Simulation summary

| compound | case | method | directionally averaged hole effective mass (harmonic mean) [m0] | lab value |
|---|---|---|---|---|
| 3R-gallium selenide | uniaxial [112̄0] strain of +1.5% | optB88-vdW | 0.264 | GaSe (phase not stated): hole mass = 0.5 m_e (density-of-states, approximate value, p-type, Hall constant) |